First-principles data

1. Si3N4 (silicon nitride), N knock-on, β-Si3N4 structure, off the threefold axes, bonded to 3 Si, 182-atom cell at 0 K, kicked about 3° off [-1010], 55° from pointing at a bonded neighbour, on a line that passes 0.5 Å from the N atom 4.1 Å ahead: r2SCAN molecular dynamics (remark: not checked against measurements) stored defect energy after relaxation (17.2 eV PKA) 10.36 eV